Simulation summary

When T2-Al2MgC2 is calculated with DFT (LDA), the formation energy per atom is -0.11 eV atom⁻¹.
We ran PET-OMat-S (machine-learned potential) on ZnMg4Te5 (#119) and found that its formation energy per atom is -0.79 eV atom⁻¹.
When AlInMg6 (#123) is calculated with PET-MAD-S 1.6 (machine-learned potential), the formation energy per atom is -0.06 eV atom⁻¹.
We ran DFT (LDA) on Al2Ru5Ta2Ti (#123) and found that its formation energy per atom is -0.62 eV atom⁻¹.
We ran r²SCAN+rVV10 on SiTe (#36) and found that its formation energy per atom is -0.02 eV atom⁻¹.
When WRbCs2F6 (#225) is calculated with DFT (LDA) (remark: doubtful: it includes the strain energy of another functional's geometry), the formation energy per atom is -2.55 eV atom⁻¹.
We ran MACE-MPA-0 (machine-learned potential) on Cd2YSbO6 (#146) and found that its formation energy per atom is -2.01 eV atom⁻¹.
When V2TaC (#63) is calculated with vdW-DF3-opt2, the formation energy per atom is -0.43 eV atom⁻¹.
We ran hybrid DFT (HSE06) on LaIrGe2Sn (#107) and found that its formation energy per atom is -0.73 eV atom⁻¹.
We ran TM on WZrCrN3 (#156) and found that its formation energy per atom is -0.71 eV atom⁻¹.
When CuPt (#221) is calculated with hybrid DFT (HSE06), the formation energy per atom is -0.14 eV atom⁻¹.
When Hf4S3Se2Te3 (#156) is calculated with rVV10, the formation energy per atom is -1.03 eV atom⁻¹.
When NiPtNb2 (#123) is calculated with optB88-vdW, the formation energy per atom is -0.43 eV atom⁻¹.
We ran LAK on L12 PdCu3 (Pm-3m) and found that its formation energy per atom is -0.10 eV atom⁻¹.
When MgPb3S4 (P3m1) is calculated with DFT (r2SCAN), the formation energy per atom is -0.76 eV atom⁻¹.
When Pd2LaGeSi (#107) is calculated with hybrid DFT (HSE06), the formation energy per atom is -1.03 eV atom⁻¹.